{"compound": "NbFe4Pd", "space_group": "#216", "method": "DFT-r2SCAN", "remark": "without LO-TO splitting", "highest-frequency Γ mode without LO–TO splitting [cm⁻¹]": 423}